Compound, System, Functional, Remark, Longitudinal surface stress along the 6.51 Å edge of the surface cell (negative if compressive) [N/m], Surface stress τ transverse to the 6.51 Å unit-cell edge (τ > 0 tensile) [N/m], Absolute shear surface stress along the 6.51 Å lattice vector [N/m]
"isolated (100)-oriented ZnO film with 6 cation layers, taken from the body-centred tetragonal P42/mnm structure", "indices based on a 5.5 × 5.5 × 3.3 Å unit cell, 2×1 supercell, coverage of 2 HF per 36 Å² on each side", r2SCAN+rVV10, not checked against measurements, 0.49, 0.86, 0.00